Formula	Symmetry	System	Theory	Calculated band gap [eV]
CdZn3S3Se	P3m1	on the lattice of MgZn3S3Se	HSEsol	2.64